DFT results

Task: estimate the HSE06 at r2SCAN's lattice result for the P_Si-C_Si associate in 4H-SiC (4H polytype, +1 charge state, C1 symmetry).
Answer: mean distance from C to 4 C neighbours (for the defect's C) 1.672 Å and mean distance from P to 4 C neighbours (for the defect's P) 1.836 Å

Q: What does r2SCAN+rVV10 give for the reaction Si-H* + SiH3Cl → Si-SiH3* + HCl on Si(100)-(2×1) with two H per dimer, one on each dimer atom (in-plane cell area 1.18 nm²) (remark: not checked against measurements)?
A: The reaction energy (from the separated reactants to the adsorbed products) is 0.49 eV, the reaction energy (from the separated reactants to the separated products) is 0.62 eV and the desorption energy of the gaseous product is 0.13 eV.

Task: estimate the RPBE on rescaled PBEsol geometries result for an isolated [111] wire in vacuum, 0.58 nm in diameter, of Pt [Fm-3m] (12 atoms in one repeat length) (remark: its moments gain little, and may vanish with more k-points).
Answer: largest atomic magnetic moment 0.57 μB, lowest atomic magnetic moment (negative if opposed to the largest) 0.52 μB and net sum of the atomic magnetic moments (per 12-atom cell) 6.57 μB

Q: What does r²SCAN give for Ce-doped β-Ga2O3 (C2/m, 4.17% of Ga sites substituted, 1.6×10²¹ cm⁻³) (r2SCAN cell dimensions of the dopant-free crystal, periodic neutral dopants on 6-coordinate sites with O ligands, local point group m, spin-orbit effects excluded) (remark: not checked against measurements; dopant states pin the Fermi level, so the carrier count is an estimate)?
A: The Fermi level above the conduction band edge is 0.543 eV.

Task: estimate the rev-vdW-DF2 result for SiCl2CH3 adsorbed on Si-terminated hexagonal MoSi2(10-11) (remark: this method missed its lab check).
Answer: formation energy (against CH4(g), SiH4(g), HCl(g) and H2(g)) -2.20 eV

Q: What does PBEsol ΔSCF on r2SCAN+rVV10 geometries give for a Cl atom (bonded to In; one of 3 alike) of intact adsorbed InCl3 on NH2- and NH-covered beta-phase Si3N4(0001) (6.0 and 6.0 per nm², respectively) (adsorbed at a surface density of 0.67 × 10¹⁴ per cm²) (remark: not checked against measurements)?
A: The core-level Cl 2p3/2 binding-energy shift (relative to Cl bonded to In in gaseous InCl3) is -3.03 eV.

Task: estimate the rev-vdW-DF2 result for an ordered monolayer of the silanetriol C12H25F3O3Si (O-H* + R-Si(OH)3 → O-Si(OH)2R* + H2O, R = 12,12,12-trifluorododecyl) on α-cristobalite SiO2(101) with 4.9 single silanols per nm² (2.45 molecules per nm², 1 per cell) (remark: this kind of calculation missed its lab check; such changes were mostly too negative; the silanes aren't cross-linked).
Answer: change in work function on coating (the step in the vacuum level, with no band bending) 0.36 eV

Task: estimate the B2GP-PLYP-D3(BJ)//ωB97X-D3(BJ) result for BCl(AsH3) → BCl + AsH3 (gas phase) (remark: not checked against measurements; the neutral has a lower form).
Answer: bond dissociation energy at 0 K 0.05 eV

Q: What does ωB97M-V//ωB97X-D3(BJ) give for gaseous InMe2(NC4H8) (name: dimethyl(pyrrolidino)indium)?
A: The In 5p share of the extra electron's orbital in the relaxed anion is 45 %, the In 5s share of the extra electron's orbital in the relaxed anion is 20 %, the C 2p share of the extra electron's orbital in the relaxed anion is 9 %, the N 2p share of the extra electron's orbital in the relaxed anion is 7 %, the H 1s share of the extra electron's orbital in the relaxed anion is 6 % and the share of the extra electron's orbital in the relaxed anion that lies outside the free atoms' occupied shells is 10 %.

Task: estimate the scalar-relativistic LDA result for an isolated neutral P–Rh atom pair (lowest-energy electronic solution found, vs. two non-interacting atoms) (remark: not checked against measurements).
Answer: interaction energy (0.2 Å apart) 11974.2 eV, interaction energy (0.25 Å apart) 7336.6 eV, interaction energy (0.3 Å apart) 4834.2 eV, interaction energy (0.35 Å apart) 3364.6 eV, interaction energy (0.4 Å apart) 2374.4 eV and interaction energy (0.45 Å apart) 1693.8 eV

Q: What does HISS give for the point defect V_N in Si2N2O [Cmc2_1] (spin-polarized, total moment 0 μB at charge state +1 and 1 μB at charge state 0) (remark: the same atoms are lower as another defect; such barriers missed their lab check, and real ones can be far lower)?
A: The Marcus capture barrier (electron capture at charge +1) is 1.01 eV, the classical capture barrier from the configuration-coordinate curves (hole capture at charge 0) is 1.18 eV and the Marcus capture barrier (hole capture at charge 0) is 0.70 eV.

Task: estimate the one-shot HSE06 on r2SCAN+rVV10 orbitals and geometries result for a Pca2_1 HfO2 (101) slab in vacuum (8 cation layers) (c as the polar axis, biaxial strain of -1.5%, OH⁻/H⁺ adsorbed on the positive/negative polar surfaces, 1 each per 35 Å²) (remark: not checked against measurements; sensitive to the arrangement of H; the k-mesh can miss a band edge).
Answer: ionisation energy (polarization's positive face) 6.93 eV, ionisation energy (polarization's negative face) 6.81 eV, electron affinity (polarization's positive face) 1.48 eV, electron affinity (polarization's negative face) 1.36 eV and computed band gap (counting any surface states) 5.45 eV